Q: What does HSE06 give for orthorhombic ULiCsSe₃ (Cmcm)?
A: The calculated minimum vertical gap between the valence and conduction bands is 2.58 eV.

Task: estimate the r2SCAN result for orthorhombic Ga₄PdBa (Pmma).
Answer: EFG tensor eigenvalue Vzz for Ba -5.56 ×10²¹ V/m², Ba quadrupolar asymmetry parameter ηQ 0.47, absolute value of eQV_zz/h at the barium nucleus 31.7 MHz, max. NQR freq. (Ba) 16.4 MHz, EFG tensor eigenvalue Vzz for Pd 1.94 ×10²¹ V/m² and Pd quadrupolar asymmetry parameter ηQ 0.25

Q: What does r2SCAN give for orthorhombic NiBaAs₂ (Cmcm)?
A: The enthalpy of formation is -0.81 eV/atom.

Task: estimate the r2SCAN result for tetragonal TiNa₄S₄ (P4̄2₁c).
Answer: absolute value of eQV_zz/h at the titanium nucleus 10.2 MHz, max. NQR freq. (Ti) 2.18 MHz, EFG tensor eigenvalue Vzz for S 1.24 ×10²¹ V/m², S quadrupolar asymmetry parameter ηQ 0.65, absolute value of eQV_zz/h at the sulfur nucleus 2.08 MHz and max. NQR freq. (S) 1.11 MHz

Q: What does r²SCAN+rVV10 shifted to the HSE06 gap give for monoclinic C₁₉H₁₇N (P2₁)?
A: The static refractive index n(0) is 1.84, the high-frequency dielectric constant ε∞ is 3.37, the refractive index n (λ = 589 nm) is 1.91, the long-wavelength refractive-index anisotropy is 0.258, the birefringence (λ = 589 nm) is 0.302 and the reciprocal dispersive power is 16.

Task: estimate the r²SCAN+U+rVV10 result for orthorhombic Ti₂IBrCl₂ (Pmn2₁).
Answer: density-of-states mass md* for holes 11 m_e, valence-band effective DOS at 300 K 9e+20 per cm³ and energy offset ΔE to the next same-spin valence band 0.00 eV

Q: What does r2SCAN give for tetragonal AuCoSc₂ (P4/mmm)?
A: The C_abs/V of a small sphere in water (400–700 nm) is 18 μm²/μm³ and the C_abs/V of a small sphere in water (700–1350 nm) is 8.8 μm²/μm³.

Task: estimate the r2SCAN result for monoclinic In₇Ni₄Ca₃ (C2/m).
Answer: hyperbolic window width 0.00 eV and ⟨ε2^inter⟩ (800–2500 nm) 47